DFT results

formula  symmetry  system  theory  remark  electron affinity [eV]  experiment
ZnO (zinc(II) oxide)  -  film with its surfaces parallel to the (10$\bar{1}$0) planes, thickness of about 11 Å, with substitution of the outermost Zn by Cd  WC  -  4.67  -
SnSiGe2  R3m  (11-20) surface, 4.1 Å film, hydrogen-capped  DFT (PBEsol)  -  3.12  -
In$_{8}$SSe$_{5}$Te$_{2}$  #6  2D sheet, 1L nanosheet  PBE+D3(BJ)  -  4.30  -
(001)-oriented cubic sodium thioantimonate surface  -  17.8 Å slab  DFT (PBEsol)  -  4.20  -
(11$\bar{2}$0)-oriented Cd$_{4}$MgSe$_{3}$Te$_{2}$ surface  #160  6.6 Å slab  DFT (PBEsol)  -  3.91  -
(010)-oriented CdHgTe$_{3}$Zn surface  #44  4.6 Å slab  HSE06@PBE  -  3.42  -
SiO$_{2}$ (silicon dioxide)  #9  (010) surface plane, 13.2 Å slab  DFT (PBEsol)  -  4.94  SiO2 (amorphous): electron affinity 0.9 eV (298 K)
(110)-oriented 3C-silicon carbide surface  #216  10.8-Å-thick slab passivated with hydrogen  HSE06@PBE  -  2.92  -
(11$\bar{2}$0)-oriented AlAsInP surface  #156  6.2 Å slab  DFT (PBE)  -  4.48  -
BiS$_{3}$Sb  -  2D sheet  PBE+D3(BJ)  doubtful  4.56  -
CrGeTe$_{3}$  -  Ga substituting for Cr in a sheet, on 1 of 6 sublattice sites  hybrid DFT (HSE06)  -  4.34  -
(11$\bar{2}$0)-oriented Al$_{4}$AsP$_{3}$ surface  #160  9.8 Å slab  DFT-LDA  -  4.85  -
(11$\bar{2}$0)-oriented BiLi$_{2}$NbO$_{6}$ surface  #148  7.8 Å slab  HSE06@PBE  -  5.76  -
6H-CdI2  P3m1  sheet, 3 layers  r2SCAN+D4  -  3.85  -
2H-ScCuO2  P63/mmc  (11-20) surface, 8.1 Å film  hybrid DFT (HSE06)  -  1.51  -
Ca$_{2}$PbO$_{4}$ (calcium orthoplumbate)  #55  (010) surface plane, 14.9 Å slab  DFT (PBE)  -  3.58  -